DFT results

| Compound | Symmetry | System | Method | Result |
|---|---|---|---|---|
| Pt2TiO6 | P42/mnm | temperature: 300 | r2SCAN+U | lattice thermal conductivity along the c axis at 300 K (BTE, r2SCAN+U) 36.37 W/m-K |
| monoclinic Mg<sub>2</sub>Sn<sub>3</sub>S<sub>8</sub> | C2/m, monoclinic | temperature: 300 | Boltzmann equation in PET-MAD, on a structure that the potential relaxed and DFT didn't | mean lattice thermal conductivity κ<sub>L</sub> at 300 K (BTE, machine learning potential) 2.81 W/m-K; BTE-calculated κ<sub>latt</sub> in the direction of easiest heat flow at 300 K (ML interatomic potential) 4.19 W/m-K; Boltzmann-transport lattice thermal conductivity κ<sub>l</sub> along the poorest-conducting direction at 300 K from a machine-learned force field 0.99 W/m-K; max-to-min anisotropy ratio of the phonon thermal conductivity at 300 K from BTE calculations with a machine-learned force field 4.25; average isotopically pure lattice thermal conductivity at 300 K (BTE, machine-learning potential) 2.83 W/m-K; MLIP-predicted mean relative line width of the phonon modes at 300 K from the Peierls-Boltzmann equation 3.80 % |
| orthorhombic Si<sub>6</sub>P | Pnma, orthorhombic | - | r2SCAN meta-GGA | volume 19.5 A^3/atom |
| tetragonal CrFeAl<sub>4</sub> | P4/mmm, tetragonal | - | r2SCAN meta-GGA | volume 13.3 A^3/atom |